DFT results

| crystal | symmetry | method | volume per atom [A^3/atom] |
|---|---|---|---|
| InScB2N4 | I-42m | r2SCAN | 9.8 |
| orthorhombic TaW<sub>7</sub> intermetallic | Cmmm | PET-MAD-S 1.6 (machine-learned potential) | 16.2 |